Task: estimate the r²SCAN result for orthorhombic Cu7Zn2Al intermetallic (Amm2, No. 38).
Answer: resistivity at 300 K of a square wire 8 nm wide in r2SCAN, with any correction for spin-orbit coupling 11.4 μΩ cm, Drude lifetime of the electrons at 300 K in r2SCAN, with any correction for spin-orbit coupling 17.3 fs, phonon-limited resistivity at 77 K by Ziman's formula in r2SCAN, with any correction for spin-orbit coupling 0.67 μΩ cm, plasma energy in r2SCAN, with any correction for spin-orbit coupling 8.00 eV, rise of the phonon-limited resistivity with temperature at 300 K in r2SCAN, with any correction for spin-orbit coupling 0.364 % per K and ratio of the highest to the lowest resistivity by direction in r2SCAN, with any correction for spin-orbit coupling 1.91

Q: What does r²SCAN give for hexagonal yttrium zirconium niobium boride (YZrNbB6) (P6mm, No. 183) (spin-orbit: if heavy)?
A: The resistivity at 300 K of a square wire 8 nm wide in r2SCAN, with any correction for spin-orbit coupling is 30.2 μΩ cm.

Task: estimate the r²SCAN result for hexagonal Zr2CN (P63/mmc, No. 194) (spin-orbit: if heavy).
Answer: resistivity at 300 K of a square wire 8 nm wide in r2SCAN, with any correction for spin-orbit coupling 42.9 μΩ cm

Q: What does r²SCAN give for tetragonal magnesium scandium zirconium nitride (MgSc2ZrN4) (P4/mmm, No. 123) (spin-orbit: if heavy)?
A: The resistivity at 300 K of a square wire 8 nm wide in r2SCAN, with any correction for spin-orbit coupling is 150.2 μΩ cm.

Task: estimate the r²SCAN result for hexagonal titanium niobium boride (Ti2NbB6) (P6/mmm, No. 191) (spin-orbit: if heavy).
Answer: resistivity at 300 K of a square wire 8 nm wide in r2SCAN, with any correction for spin-orbit coupling 19.0 μΩ cm

Task: estimate the r²SCAN result for tetragonal PdCd intermetallic (P4/mmm, No. 123) (spin-orbit: if heavy).
Answer: resistivity at 300 K of a square wire 8 nm wide in r2SCAN, with any correction for spin-orbit coupling 13.4 μΩ cm

Q: What does r²SCAN give for trigonal magnesium zirconium hydride (MgZr2H6) (P-3m1, No. 164) (spin-orbit: if heavy)?
A: The resistivity at 300 K of a square wire 8 nm wide in r2SCAN, with any correction for spin-orbit coupling is 25.2 μΩ cm.

Q: What does r²SCAN give for cubic LiNi2Be intermetallic (Fm-3m, No. 225) (spin-orbit: if heavy)?
A: The resistivity at 300 K of a square wire 8 nm wide in r2SCAN, with any correction for spin-orbit coupling is 18.9 μΩ cm.

Q: What does r²SCAN give for rhombohedral calcium scandium nitride (Ca4ScN3) (R-3m, No. 166) (spin-orbit: if heavy)?
A: The resistivity at 300 K of a square wire 8 nm wide in r2SCAN, with any correction for spin-orbit coupling is 21.4 μΩ cm and the product of density and phonon-limited resistivity at 300 K is 19.6 μΩ cm g/cm³.

Q: What does r²SCAN give for trigonal Y3Ge2C12 (P-3m1, No. 164) (spin-orbit: if heavy)?
A: The resistivity at 300 K of a square wire 8 nm wide in r2SCAN, with any correction for spin-orbit coupling is 47.4 μΩ cm.

Q: What does r²SCAN give for hexagonal scandium silicide (Sc3Si5) (P-62m, No. 189) (spin-orbit: if heavy)?
A: The resistivity at 300 K of a square wire 8 nm wide in r2SCAN, with any correction for spin-orbit coupling is 64.3 μΩ cm.

Q: What does r²SCAN give for hexagonal Ni3As2Se (P63/mmc, No. 194) (spin-orbit: if heavy)?
A: The resistivity at 300 K of a square wire 8 nm wide in r2SCAN, with any correction for spin-orbit coupling is 30.7 μΩ cm.

Q: What does r²SCAN give for NbMo3N (P4/nmm) (spin-orbit: if heavy)?
A: The resistivity at 300 K of a square wire 8 nm wide in r2SCAN, with any correction for spin-orbit coupling is 27.3 μΩ cm.

Q: What does r²SCAN give for Sc4O5 (I4/m) (spin-orbit: if heavy)?
A: The resistivity at 300 K of a square wire 8 nm wide in r2SCAN, with any correction for spin-orbit coupling is 30.2 μΩ cm.

Task: estimate the r²SCAN result for orthorhombic sodium yttrium boride (NaYB8) (Cmmm, No. 65) (spin-orbit: if heavy).
Answer: resistivity at 300 K of a square wire 8 nm wide in r2SCAN, with any correction for spin-orbit coupling 40.9 μΩ cm

Task: estimate the r²SCAN result for hexagonal yttrium zirconium boride (YZr2B6) (P6/mmm, No. 191) (spin-orbit: if heavy).
Answer: resistivity at 300 K of a square wire 8 nm wide in r2SCAN, with any correction for spin-orbit coupling 23.2 μΩ cm

Q: What does r²SCAN give for orthorhombic SrMg5Pd intermetallic (Cmcm, No. 63) (spin-orbit: if heavy)?
A: The resistivity at 300 K of a square wire 8 nm wide in r2SCAN, with any correction for spin-orbit coupling is 17.8 μΩ cm.

Q: What does r²SCAN give for tetragonal lanthanum beryllium nitride (LaBe2N2) (I4/mcm, No. 140) (spin-orbit: if heavy)?
A: The resistivity at 300 K of a square wire 8 nm wide in r2SCAN, with any correction for spin-orbit coupling is 53.8 μΩ cm.

Task: estimate the r²SCAN result for rhombohedral Zr2ScB2N2 (R-3m, No. 166) (spin-orbit: if heavy).
Answer: resistivity at 300 K of a square wire 8 nm wide in r2SCAN, with any correction for spin-orbit coupling 29.5 μΩ cm

Task: estimate the r²SCAN result for tetragonal lithium titanium nitride (LiTi4N4) (I4/mmm, No. 139) (spin-orbit: if heavy).
Answer: resistivity at 300 K of a square wire 8 nm wide in r2SCAN, with any correction for spin-orbit coupling 30.2 μΩ cm

Q: What does r²SCAN give for orthorhombic CaCu2Ga intermetallic (Pna21, No. 33)?
A: The resistivity at 300 K of a square wire 8 nm wide in r2SCAN, with any correction for spin-orbit coupling is 27.1 μΩ cm, the Drude lifetime of the electrons at 300 K in r2SCAN, with any correction for spin-orbit coupling is 19.4 fs, the phonon-limited resistivity at 77 K by Ziman's formula in r2SCAN, with any correction for spin-orbit coupling is 3.89 μΩ cm, the plasma energy in r2SCAN, with any correction for spin-orbit coupling is 3.29 eV, the rise of the phonon-limited resistivity with temperature at 300 K in r2SCAN, with any correction for spin-orbit coupling is 0.357 % per K and the ratio of the highest to the lowest resistivity by direction in r2SCAN, with any correction for spin-orbit coupling is 4.38.

Q: What does r²SCAN give for LiSc7B8O4 (P-3m1) (spin-orbit: if heavy)?
A: The resistivity at 300 K of a square wire 8 nm wide in r2SCAN, with any correction for spin-orbit coupling is 48.4 μΩ cm.

Task: estimate the r²SCAN result for orthorhombic lithium copper oxide (LiCu2O3) (Pmmn, No. 59) (spin-orbit: if heavy).
Answer: resistivity at 300 K of a square wire 8 nm wide in r2SCAN, with any correction for spin-orbit coupling 7.6 μΩ cm

Task: estimate the r²SCAN result for Li4Zn3Al (P-4m2).
Answer: resistivity at 300 K of a square wire 8 nm wide in r2SCAN, with any correction for spin-orbit coupling 18.7 μΩ cm, Drude lifetime of the electrons at 300 K in r2SCAN, with any correction for spin-orbit coupling 12.2 fs, phonon-limited resistivity at 77 K by Ziman's formula in r2SCAN, with any correction for spin-orbit coupling 1.06 μΩ cm, plasma energy in r2SCAN, with any correction for spin-orbit coupling 6.97 eV, rise of the phonon-limited resistivity with temperature at 300 K in r2SCAN, with any correction for spin-orbit coupling 0.388 % per K and ratio of the highest to the lowest resistivity by direction in r2SCAN, with any correction for spin-orbit coupling 1.27